Task: estimate the HISS result for V<sub>Zn</sub> in zinc-blende ZnS (F-43m, No. 216) (total spin moment of 1 μB in the +1 charge state and 0 μB in the 0 charge state) (remark: this method missed its lab check).
Answer: (0/+1) defect level above the top of the valence band 0.42 eV and (0/+1) defect level below the bottom of the conduction band 3.50 eV